First-principles data

[HSE06] Co₄Au in I4/m, tetragonal, AFM, alternating (001) planes: calculated Eg = 0.00 eV
[HSE06+D3] C₅H₅FBrN in P2₁/m, monoclinic, at p = 6 GPa: calculated Eg (direct) = 3.262 eV, harmonic average of the effective mass of holes over crystal directions = 1.546 m_e
[r2SCAN] Ti3N2 in R-3c: average DOS within approximately ±0.2 eV of the Fermi level = 0.407 states/eV per atom
[HSE06] ordered PbS₀.₅Se₀.₂₅Te₀.₂₅ in P3m1, trigonal: calculated Eg (direct) = 1.274 eV
[TASK] cobalt hexafluorozirconate (CoZrF₆) in I4/m, tetragonal: magnetic moment per atom = 0.38 μB per atom
[PBEsol+SOC] Cr₂Rh₃ in I4/mmm, tetragonal: magnetic moment per atom = 0.82 μB per atom
[optPBE-vdW] La₃RuSn in Pm-3m, cubic, at p = 4 GPa: cell volume per atom = 30.7 Å³/atom
[CAM-B3LYP] CaAl₂Te₄ in I422, tetragonal, +3% biaxial strain in (110), no Poisson relaxation: calculated Eg (direct) = 4.857 eV
[PBEsol+DMFT] CaLaIrNi in Amm2: maximum PM-phase persistent d-shell moment = 0.093 μ_B, maximum equal-time d-shell moment = 0.965 μ_B, mass enhancement m*/m = 1.205
[SCAN] WSiC₂ in P6₃mc, hexagonal: cell volume per atom = 11.5 Å³/atom
[r2SCAN] Pt2Cu3Ag2 in R3m: ρ = 13.15 g/cm^3, average distance from each atom to its closest neighbor = 2.667 Å, lattice constant a = 2.749 Å, c-axis lattice parameter = 46.09 Å, mean Ag-site bond distance (CN = 12) = 2.756 Å
[PBEsol] MgAl₂GeN₄ in I-42m, tetragonal: static relative permittivity = 8.7
[optB88-vdW] Hf₂IrAl₅ in C2/m, monoclinic (remark: doubtful: it includes the strain energy of another functional's geometry): formation enthalpy = -0.37 eV per atom
[EAM (force field)] Pt₂Ag₃ in I4/mmm, tetragonal: cell volume per atom = 15.7 Å³/atom
[PBEsol] Pt₂Te in P6₃/mmc, hexagonal: compression modulus = 172 GPa
[PBEsol] wolframite-type NiMoO4 in P2/c, spins 120° spiral: average distance from each atom to its closest neighbor = 1.867 Å
[PET-OMat-S (machine-learned potential)] Ti₄NiCu₃ in Pmm2, orthorhombic: formation enthalpy = -0.20 eV per atom
[revTPSS] HfSnGe₂O₈ in C2/m, monoclinic: harmonic average of the effective mass of holes over crystal directions = 1.461 m_e
[PBEsol] Ru₂Co₃Si₁₀ in R-3m, rhombohedral: formation enthalpy = -0.48 eV per atom
[HSE06] ZrPdAuTl in F-43m, cubic (remark: doubtful: it includes the strain energy of another functional's geometry): formation enthalpy = -0.50 eV per atom
[LDA] Sr₂CdGeN in P2₁/m, monoclinic, -3% biaxial strain in (001), no Poisson relaxation: average DOS within approximately ±0.2 eV of the Fermi level = 0.429 states/eV per atom
[r2SCAN] Mg₄Au₃In in R-3m, rhombohedral: lattice constant a = 4.700 Å, c-axis lattice parameter = 23.16 Å, ρ = 9.026 g/cm^3, average distance from each atom to its closest neighbor = 2.796 Å
[r2SCAN] Ti₃NbCoAl₅ in P4mm, tetragonal, uniaxial [001] strain of -3%: cell volume per atom = 15.0 Å³/atom
[PBEsol] NiBiF₅ in C2/c, monoclinic, 90° spin spiral: max. atomic spin moment ms = 1.650 μ_B, relative energy E_rel (ferromagnetic start = 0) = -20.91 meV per Ni atom